Calculated properties

Calculations on a neutral Sc-on-Pt antisite in Sc4Pt2PdAg [R-3m] (32-atom cell) with vdW-DF3-opt2 yield a density of states within about 0.4 eV of the Fermi energy of 0.864 states/eV per atom.
Calculations on a neutral Mg vacancy (V_Mg) (next to 12 Mg, 1 Ni and 1 Sr) in SrMg11Ni [C2/m, monoclinic] (simulation box of 52 atoms) with HSE12 yield a density of states within about 0.4 eV of the Fermi energy of 0.426 states/eV per atom.
With BLYP, we obtain for Na at the Ca position (Na_Ca) in Sr2CaO3 [Fddd, orthorhombic] (1 out of 4) a total spin moment per cell of 0.910 μ_B and a maximum local spin moment of 0.114 μ_B.
Calculations on TbGa6 [P4/nbm, tetragonal] with DFT-PBEsol yield a density of states within about 0.4 eV of the Fermi energy of 1.126 states/eV per atom, a near-E_F spin polarization of -81.40 % and a maximum local spin moment of 5.856 μ_B.
With r2SCAN+SOC, we obtain for a neutral Li interstitial in SnHf2MoS8 [C2/m] (24-atom cell) a density of states within about 0.4 eV of the Fermi energy of 0.368 states/eV per atom.
With DFT-r2SCAN, we obtain for a neutral Al vacancy (V_Al) (next to 6 Al, 2 Cu and 4 Ta) in Ta2CuAl5 [P4/mmm, tetragonal] (simulation box of 32 atoms) a density of states within about 0.4 eV of the Fermi energy of 0.461 states/eV per atom.
With r2SCAN+D3(BJ), we obtain for a neutral C interstitial in Nb5S2 [P-1] (28-atom cell) a density of states within about 0.4 eV of the Fermi energy of 0.646 states/eV per atom.
With DFT-r2SCAN, we obtain for NbRuSi [P-62m] a formation energy per atom of -0.7 eV per atom.
Calculations on PrCoGe [P4/nmm, tetragonal] with DFT-r2SCAN yield a density of states within about 0.2 eV of the Fermi energy of 1.240 states/eV per atom, a near-E_F spin polarization of 66.93 % and a maximum local spin moment of 1.905 μ_B.
Calculations on vanadium at the Ca position in CaAl2O4 [P21/m, monoclinic] (1 out of 4) with DFT-PBEsol yield a substitutional energy of 4.7 eV.
Calculations on Sr at the Ba position (Sr_Ba) (site 2 of 2) in Ba2NiP [R3m, rhombohedral] (1 out of 14) with N12 (remark: doubtful: it includes the strain energy of another functional's geometry) yield a substitutional energy of 0.0 eV.
With DFT-r2SCAN, we obtain for Cr at the Zr position (Cr_Zr) in zircon (ZrSiO4) (1 out of 6) a total spin moment per cell of 2 μ_B and a maximum local spin moment of 2.088 μ_B.
With DFT-PBEsol, we obtain for a neutral Cu vacancy (V_Cu) in ScCu6O8 [Fm-3m, cubic] (simulation box of 30 atoms) a density of states within about 0.4 eV of the Fermi energy of 0.424 states/eV per atom.
Calculations on S at the Cl position (S_Cl) in CsCdCl2Br [P4/mmm, tetragonal] (1 out of 12) with DFT-r2SCAN yield a computed HOMO-LUMO gap of 0.993 eV.
Calculations on Fe4Pt4Ni5 [P-1, triclinic] with vdW-DF2 yield a density of states within about 0.4 eV of the Fermi energy of 0.998 states/eV per atom, a near-E_F spin polarization of -44.10 % and a maximum local spin moment of 2.753 μ_B.
Calculations on Ag2CuAl5 [Cmmm] with DFT-r2SCAN yield an average volume per atom of 16 Å3/atom.
With DFT-r2SCAN, we obtain for Mg4Sc4CoNi [Cmmm, orthorhombic] (remark: doubtful) a formation energy per atom of -0.2 eV per atom.
With DFT-r2SCAN, we obtain for AgSn2InTe4 [P2/m, monoclinic] a density of states within about 0.4 eV of the Fermi energy of 0.353 states/eV per atom.
With HISS+SOC, we obtain for a sheet of Ta3TeI7 [P63mc] (2 layers) (remark: doubtful) an effective mass of electrons of 1.46 m_e.
With OFR2, we obtain for a neutral Co vacancy (V_Co) (site 2 of 3) in RuCo7Si8 [R3, rhombohedral] (simulation box of 32 atoms) a density of states within about 0.4 eV of the Fermi energy of 0.469 states/eV per atom.
Experiment gives InP (F-43m) an ionisation energy of 5.65 eV ((100) face, cleaned and annealed surface, UV photoemission). Calculations on InP(100) [P42/mnm, tetragonal] (14.3 Å thick layer) with DFT (LDA) yield an ionisation energy of 5.4 eV.
With DFT-PBEsol, we obtain for the (010) surface of Hf2NbVN4 [Cm] (7.8 Å film) a density of states within about 0.2 eV of the Fermi energy of 0.473 states/eV per atom.
Calculations on EuH2(010) [Pnma, orthorhombic] (3.6 Å thick layer) with DFT-r2SCAN yield a maximum local spin moment of 6.565 μ_B.
Calculations on Sr3Zn3Ga(001) [P-1, triclinic] (14.6 Å thick layer) with DFT-PBEsol (remark: doubtful: the cell's symmetry or starting geometry may have kept it from a lower structure) yield a vacuum work function of 3.4 eV.